First-principles data

formula  system  functional  remark  ΔE of dissociation at 0 K [eV]
the gas-phase dissociation InMe2(iPr-amd)⁺ → InMe2 + iPr-amd⁺ (rearranged)  iPr-amd: N,N'-diisopropylacetamidinato  ωB97M-V//ωB97X-D3(BJ)  not checked against measurements  2.24